Rb2CoNiF6 (space group P4/mmm)
functional: PBE+U
net magnetization: 0.00 μB/atom

V3Cu3AlO8 (space group #12)
functional: PBE+U
net magnetization: 0.08 μB/atom

VCuBr2F (space group P2/m), at 2.5 GPa
functional: PBEsol+U
net magnetization: 0.60 μB/atom

NaKNiF4 (space group #107)
functional: vdW-DF
net magnetization: 0.29 μB/atom

NbFeZn2 (space group #123)
functional: PW91
net magnetization: 0.60 μB/atom

FePtPdNi (space group Pmmm), +2.4% biaxial strain in the (010) plane, other dimensions held
functional: DFT (PBE)
net magnetization: 1.19 μB/atom

half-Heusler NiMnSb (space group #216), uniaxially strained by +2.4% along [001]
functional: TPSS
net magnetization: 1.33 μB/atom
measured: unstrained NiMnSb (C1b, F-43m): saturation moment per atom 1.3 μB

Co5AuSn2 (space group #38)
functional: revTPSS
net magnetization: 0.72 μB/atom

CoZnO3 (space group R-3), -1% uniaxial strain along [0001]
functional: PW91
net magnetization: 0.20 μB/atom

VF2Cl (space group #123), (110) biaxial strain, ε∥ = +1.5%, ε⊥ = 0
functional: DFT (PBE)
net magnetization: 0.50 μB/atom

Pb2NiWO6 (lead nickel tungstate) (space group #225)
functional: LAK
net magnetization: 0.20 μB/atom

KCoMnO4 (space group #59)
functional: r2SCAN meta-GGA
net magnetization: 0.43 μB/atom

SbVCl4I4 (space group Pmmm), +1.5% shear strain between [100] and [001]
functional: DFT-LDA
net magnetization: 0.07 μB/atom

MgMnZnN3 (space group #9), +2.4% isotropic strain within the (100) plane
functional: DFT (PBE)
net magnetization: 0.33 μB/atom

inverse spinel nickel cobalt oxide (space group #74)
functional: r2SCAN meta-GGA
net magnetization: 0.57 μB/atom
measured: NiCo2O4 (spinel, Fd-3m): saturation moment per atom 0.179 μB

BaGd2PbO5 (space group #127)
functional: PBE+U
net magnetization: 1.56 μB/atom

MnNbCl6 (space group #162), with the lattice vectors of MnNbBr6
functional: rev-vdW-DF2
net magnetization: 0.50 μB/atom

VSe2, sheet
functional: HSE06 hybrid DFT
net magnetization: 0.33 μB/atom

MnFeCo3Ni3 (space group #166), +1.5% isotropic strain within the (0001) plane
functional: DFT (PBE)
net magnetization: 1.48 μB/atom

VNb2TaO8 (space group P2/m)
functional: r2SCAN meta-GGA
net magnetization: 0.25 μB/atom

CuGaO2 (copper(I) gallium oxide) (space group #156), -0.5% isotropic strain within the (0001) plane
functional: DFT-LDA
net magnetization: 0.00 μB/atom

Fe2Ni2O (space group #65), uniaxially strained by +0.75% along [001]
functional: DFT (PBEsol)
net magnetization: 1.49 μB/atom

CoPt (space group #221)
functional: DFT (PBE)
net magnetization: 1.17 μB/atom
measured: CoPt (tetragonal, P4/mmm): saturation moment per atom 1.18 μB (low temperature)

Hf2VSe6, sheet
functional: PW91
net magnetization: 0.13 μB/atom